| Crystal | Symmetry | Case | Method | Density of states within about 0.4 eV of the Fermi level [states/eV per atom] |
|---|---|---|---|---|
| TiGa3 | Pm-3m | neutral Ga-on-Ti antisite, 32-atom cell | rVV10 | 0.488 |
| trigonal Li5Al4 | No. 164 | Zn_Al (next to 4 Al and 10 Li), 1 in 16 | GGA-PBEsol | 0.180 |